First-principles data

H:Si₀.₅Ge₀.₅(100)-(2×1) with both atoms of every dimer singly H-terminated, surface Si atom (bonded to 2 Ge, and to 2 F of the adsorbate; level with the adsorbate-free surface's top heavy atom) beside reacted F2 (split into 2 × F (on Si)), adsorption density 0.82 nm⁻² by r²SCAN+rVV10 (remark: one random arrangement of the alloy; other products may be lower) -> bond length Si-Ge 2.37 Å, bond length Si-F (to the adsorbate) 1.60 Å